Simulation summary

InB4N5 in I-4; r2SCAN meta-GGA; C13 191.4 GPa; C33 563.0 GPa; C44 257.6 GPa; νH 0.212; aggregate compressional wave velocity VP 10.79 km s⁻¹; polycrystalline transverse sound velocity 6.522 km s⁻¹
V₄Nb₃ in R-3m; DFT (PBEsol); V/N 14.9 Å3/atom
AgAl₃ in P6₃/mmc; SevenNet-l3i5 (machine-learned potential); ΔEf 0.12 eV per atom
Ni₃AlS₄ in I-42m; BLYP (remark: doubtful: it includes the strain energy of another functional's geometry); ΔEf -0.62 eV per atom
Mg₅CuNi₂O₈ in P4/mmm; r2SCAN meta-GGA (remark: doubtful); bulk elastic modulus 183 GPa
CoPtFe6 in P-6m2; LAK (remark: not the ground state; doubtful: it includes the strain energy of another functional's geometry); ΔEf -0.03 eV per atom
Cs₂IrF₅ in P4/mmm; HSE06 hybrid DFT (remark: doubtful); direction-averaged hole mass mh (harmonic mean) 4.454 m0
NbNi₅Pd₃ in Imm2, cell parameters taken from NbPd₃Au₅; r2SCAN meta-GGA; total magnetic moment per atom 0.32 μB/atom
ZrV₂C₂ in Immm; PBEsol+DMFT; maximum dynamically screened moment of a d shell in the paramagnetic state 0.111 Bohr magnetons; largest unscreened (instantaneous) d-shell local moment 1.748 Bohr magnetons; effective mass enhancement 1.159
CaZn in Cmcm; vdW-DF3-opt2; electronic density of states near the Fermi level (within about 0.4 eV) 0.793 states/eV per atom
AgInS₂ in R-3m; DFT (PBEsol); electronic density of states near the Fermi level (within about 0.2 eV) 0.192 states/eV per atom; mean magnitude of the group velocity on the Fermi surface 3.404 10⁵ m/s
Sr₂CN₂H₂ in P-3m1; PET-MAD-S 1.6 (machine-learned potential); ΔEf -0.87 eV per atom
Ba₂PdNiSb₂ in P-6m2, +2.4% (0001) biaxial strain; v2-sregTM; calculated electronic band gap 0.00 eV
YLuAl₂O₆ in P4/mmm, cell parameters taken from LaLuAl₂O₆; r2SCAN0; calculated minimum direct energy gap 5.832 eV
C₅H₁₀N₂O₆ in P2₁; r2SCAN+D3(BJ); distance from oxygen to the furthest atom in its first coordination sphere 1.265 Å
BaZrGeO₅ in C2/c; r2SCAN+rVV10; median of the optical transition energies 9.662 eV
Hf₃VCo₄ in P4/mmm; DFT (PBEsol) (remark: doubtful); MAE per atom (> 0 for easy axis) -0.044 meV/atom; magnetocrystalline anisotropy constant K (K > 0 for an easy axis) -0.495 MJ/m³
N in P-1, pressure: 3 GPa; rev-vdW-DF2 (remark: doubtful); direction-averaged hole mass mh (harmonic mean) 4.357 m0
Sn₇S₅Se₂ in C2/m; HSE06 hybrid DFT (remark: doubtful: it includes the strain energy of another functional's geometry); ΔEf -0.35 eV per atom
Gd6Cu2ZnAg3 in I4mm; r2SCAN meta-GGA (remark: without LO-TO splitting); highest-frequency Γ mode without LO–TO splitting 126 cm^-1
NbPt in R-3m; PET-OMAD-S (machine-learned potential); Hill shear modulus 66.65 GPa; modulus of elasticity (Hill average) 180.8 GPa; total energy with respect to the Pmma structure 307.6 meV/atom; νH 0.356; aggregate compressional wave velocity VP 4.478 km s⁻¹; polycrystalline transverse sound velocity 2.117 km s⁻¹
Li₃GaN₂ in Ia-3, -3% (110) biaxial strain; DFT (PBEsol); calculated minimum direct energy gap 2.461 eV; vs measured: unstrained Li3GaN2 (Ia-3): optical gap = 4.15 eV (optical absorbance)
TiWO₅ in Pmc2₁; DFT (PBEsol); bulk elastic modulus 31 GPa
Pb₂ScO₃F in P4/nmm; r2SCAN meta-GGA; ΔEf -2.41 eV per atom
In₄Bi in P-3m1, +3.6% shear deformation between [0001] and [11-20]; PBEsol+D3(BJ); electronic density of states near the Fermi level (within about 0.2 eV) 0.417 states/eV per atom; E_strained − E_unstrained 1.113 meV/atom; τ 0.359 GPa
Au₃VS₃Te in R3m; DFT (PBEsol); ΔEf -0.26 eV per atom
HfCoSi in R-3m; DFT (PBEsol); bulk elastic modulus 158 GPa
ordered GeSe₀.₅Te₀.₅ in Pmn2₁; PET-MAD-S 1.6 (machine-learned potential) (remark: doubtful: it includes the strain energy of another functional's geometry); ΔEf -0.08 eV per atom
MgCu₂SiS₂TeSe in P1; r2SCAN meta-GGA; density 4.353 g cm⁻³; mean NN distance 2.303 Å
Ba₇Ga₃O₂ in Cmmm; r2SCAN meta-GGA; ΔEf -1.12 eV per atom
V2Sn3SSe9 in P3m1, on the lattice of Ta2Sn3SSe9; r2SCAN+rVV10; total magnetic moment per atom 0.14 μB/atom
Cu3AgAl4O8 in R-3m; BLYP+D3(BJ); ΔEf -2.23 eV per atom